Simulation summary

We ran GGA-PBEsol on the (111) surface of murdochite-type Ni6MnO8 in Fm-3m and found that its surface energy is 1.51 J/m2.

We ran r²SCAN on a (311) slab of Zr4Zn2O in Fd-3m and found that its surface energy is 1.85 J/m2.